First-principles data

Crystal, Theory, Remark, Result
"a-Zn–Sn–Ga–O (21.8 at.% Zn, 12.2 at.% Sn, 8 at.% Ga and 58.1 at.% O)", r2SCAN, a learned potential made the glass, static dielectric constant ε_0 13.5
"a-La–Ti–Nb–O (11.8 at.% La, 11.8 at.% Ti, 10.1 at.% Nb and 66.4 at.% O)", r2SCAN with HSE06's shift, a learned potential made the glass, computed optical gap E_opt from Tauc extrapolation 4.38 eV; RI at 633 nm 2.197
a-GeTeSe (atomic ratio Ge:Te:Se = 15:50:35), r2SCAN+rVV10, a learned potential made the glass, mass per unit volume 5.007 g/cm³; elastic modulus (E) 16.3 GPa; mean number of nearest neighbours 2.38; mean bond length 2.574 Å; energy of formation from the elements -0.0243 eV atom⁻¹
"a-Zr–Hf–Ge–O (27 at.% Zr, 3.7 at.% Hf, 2.7 at.% Ge and 66.7 at.% O)", r2SCAN+rVV10, a learned potential made the glass, mass per unit volume 5.915 g/cm³; elastic modulus (E) 132 GPa; average cation coordination 6.42; mean bond length 2.120 Å; energy of formation from the elements -3.51 eV atom⁻¹
"a-Si–P–Mg–K–O (26 at.% Si, 3.8 at.% P, 2.8 at.% Mg, 2.1 at.% K and 65.3 at.% O)", r2SCAN with HSE06's shift, a learned potential made the glass, computed optical gap E_opt from Tauc extrapolation 7.23 eV; RI at 633 nm 1.473
a-GeSeS (atomic ratio Ge:Se:S = 23:53:24), r2SCAN, a learned potential made the glass, static dielectric constant ε_0 7.04
a-GeSbTeS (atomic ratio Ge:Sb:Te:S = 8:25:40:27), r2SCAN+rVV10, a learned potential made the glass, mass per unit volume 4.986 g/cm³; elastic modulus (E) 20.7 GPa; mean number of nearest neighbours 2.53; mean bond length 2.645 Å; energy of formation from the elements -0.0843 eV atom⁻¹
"a-Al–Hf–Sr–Nb–O (14 at.% Al, 12 at.% Hf, 10.5 at.% Sr, 2.3 at.% Nb and 61.2 at.% O)", r2SCAN, a learned potential made the glass, static dielectric constant ε_0 13.1
a-SbS (atomic ratio Sb:S = 37:63), r2SCAN, a learned potential made the glass, static dielectric constant ε_0 18.0
"a-In–Ga–Sn–O (18.7 at.% In, 14.8 at.% Ga, 5.4 at.% Sn and 61.1 at.% O)", r2SCAN+rVV10, a learned potential made the glass, mass per unit volume 6.340 g/cm³; elastic modulus (E) 111 GPa; average cation coordination 5.30; mean bond length 2.057 Å; energy of formation from the elements -1.86 eV atom⁻¹
a-GeAsTeSe (atomic ratio Ge:As:Te:Se = 37:28:5:30), r2SCAN+rVV10, a learned potential made the glass, mass per unit volume 4.846 g/cm³; elastic modulus (E) 30.8 GPa; mean number of nearest neighbours 3.03; mean bond length 2.473 Å; energy of formation from the elements -0.0272 eV atom⁻¹
"a-Hf–Si–Ti–O (20 at.% Hf, 10.7 at.% Si, 2.7 at.% Ti and 66.7 at.% O)", r2SCAN with HSE06's shift, a learned potential made the glass, computed optical gap E_opt from Tauc extrapolation 4.45 eV; RI at 633 nm 1.919